Compound, Symmetry, System, Theory, Remark, Surface energy per unit area [J/m2]
Sr2Sn3O8, "C2/m, monoclinic", "(110) face, 16.7 Å film", DFT-LDA, doubtful: it includes the strain energy of another functional's geometry, 1.22
TaCo2Ga, "Fm-3m, cubic", "(110) face, 6.2 Å film", WC, doubtful: it includes the strain energy of another functional's geometry, 2.50
Ag3Al, "R-3m, rhombohedral", "(11-20) face, 4.3 Å film", PET-OMAD-S (machine-learned potential), -, 1.23
PdZn5, Amm2, "(110) surface, 5.8 Å film", HSE06 hybrid DFT, doubtful: it includes the strain energy of another functional's geometry, 1.12
K2Li2SnTe4, "Fmm2, orthorhombic", "(110) face, 17.3 Å film", r2SCAN meta-GGA, doubtful: it includes the strain energy of another functional's geometry, 0.23
PbTi2O5, "Pmmn, orthorhombic", "(100) face, 3.7 Å film", DFT (PBEsol), -, 0.58
EuFe2P2, "I4/mmm, tetragonal", "(101) face, 3.5 Å film", PBEsol+U+SOC, doubtful: it includes the strain energy of another functional's geometry, 1.86
ordered Nb2BSn0.5Ge0.5, "P-6m2, hexagonal", "(11-20) face, 4.9 Å film", DFT (PBEsol), -, 2.66
CaLa2P, "R-3m, rhombohedral", "(11-20) face, 6.0 Å film", r2SCAN+SOC, -, 0.80
BaMgAgGe2, "I-4m2, tetragonal", "(100) face, 9.0 Å film", HSE06 hybrid DFT, doubtful: it includes the strain energy of another functional's geometry, 0.87
La3ZnAl3Si2, "P-62m, hexagonal", "(10-10) face, 6.2 Å film", DFT (PBEsol), -, 1.15
NiGeP3, "Cc, monoclinic", "(010) face, 5.3 Å film", HISS, doubtful: it includes the strain energy of another functional's geometry, 0.92
Zr3PtN, "Cmcm, orthorhombic", "(110) face, 9.6 Å film", PET-OMAD-S (machine-learned potential), -, 1.92
TaMoN, "P4/nmm, tetragonal", "(101) face, 11.4 Å film", r2SCAN meta-GGA, -, 3.44
CoAgCu5, "R3m, rhombohedral", "(11-20) face, 3.9 Å film", r2SCAN meta-GGA, -, 1.62
Ca4AgCuN2, Amm2, "(010) surface, 8.8 Å film", PET-OMAD-S (machine-learned potential), -, 0.97
Pt5Ni, "P-62m, hexagonal", "(10-10) face, 12.2 Å film", HISS, doubtful: it includes the strain energy of another functional's geometry, 1.87
LaCoGe2, "Cmcm, orthorhombic", "(001) face, 12.6 Å film", DFT-LDA, doubtful: it includes the strain energy of another functional's geometry, 1.43
Au3Ag, "I4/mmm, tetragonal", "(100) face, 4.1 Å film", DFT (PBEsol), -, 1.22
TiCu3, Pmmn, "(100) surface, 8.5 Å film", DFT (PBEsol), -, 2.01
Ag3Cu4, "I4/mmm, tetragonal", "(100) face, 5.7 Å film", HSE06 hybrid DFT, doubtful: it includes the strain energy of another functional's geometry, 1.14
RhPt3Sb8, R-3, "(0001) surface, 7.4 Å film", r2SCAN meta-GGA, -, 1.09
Zr2V3Pt, "P63/mmc, hexagonal", "(10-10) face, 8.8 Å film", HSE06 hybrid DFT, doubtful: it includes the strain energy of another functional's geometry, 2.40
Bi3SbS6, "Cmc21, orthorhombic", "(110) face, 8.5 Å film", N12, doubtful: it includes the strain energy of another functional's geometry, 0.09